First-principles data

formula & space group & theory & remark & co-adsorption energy of neighbouring CH₄ fragments from a machine-learning interatomic potential at its own optimised geometries [eV] \\
\hline
(404̄1) rhombohedral Ce₃Y₅O₁₃ surface & R3̄ & PET-MAD, on structures that it relaxed and DFT didn't & on (40−41), C next to Y, H to O & 0.26 \\
(111) monoclinic La₂TiVO₆ surface & P2₁/c & PET-MAD, on structures that it relaxed and DFT didn't & on (111), C next to V, H to La and V & 0.27 \\